Compound & System & Theory & Remark & Smallest-magnitude principal value of the ²⁹Si hyperfine tensor [MHz] & ²⁹Si hyperfine parameter A$_{2}$ (principal values ordered by magnitude) [MHz] & Silicon-29 hyperfine interaction along the principal axis of strongest coupling [MHz] \\
\hline
diamond cubic Si & $\mathrm{H_{i}}$–$\mathrm{Ge_{Si}}$ center, charge 0, spin 1/2, about C3v symmetry, nucleus: Si with 4 Si at 2.34 to 2.36 Å, 5.66 Å from the atom with the most spin, mean of 3 alike & HSE06 hybrid DFT & this charge is never the stable one; probably depends on the cell's size; the isotropic part lacks core polarization & -29.1 & -29.6 & -32.4 \\